Simulation summary

Task: estimate the DFT-LDA result for Pb2Se2VO8Cl in P21 (at 6 GPa).
Answer: calculated band gap 0.93 eV
In the lab, Pb2Se2VO8Cl (monoclinic) at ambient pressure shows a band gap of 2.41 eV.

Q: What does SevenNet-0 (machine-learned potential) give for NaCl-type ScAs?
A: The longitudinal speed of sound in a polycrystal is 5.008 km/s, the transverse speed of sound in a polycrystal is 2.511 km/s and the elastic Debye temperature is 305.2 K.